Simulation summary

SnLiRbCl6 (P312), at 4 GPa by GGA-PBEsol => mean electronic relative permittivity 3.146, long-wavelength refractive index (mean over directions) 1.774, birefringence (extraordinary less ordinary index) -0.061